DFT results

With harmonic transition-state theory on r2SCAN+rVV10//rev-vdW-DF2, we obtain for the reaction MoH2Cp2* + H* → MoH2(Cp)* + CpH* on Mo(321) (remark: the same calculation in rev-vdW-DF2 missed its lab check on barriers; an adsorbate's ring lies on the surface, and has nearly left its metal; only an estimate, as no saddle converged) a lg(kf/s⁻¹) at 200 °C, site-normalised, unit coverages of -6.6, a lg(kf/s⁻¹) at 300 °C, site-normalised, unit coverages of -3.3 and a lg(kf/s⁻¹) at 400 °C, site-normalised, unit coverages of -1.0.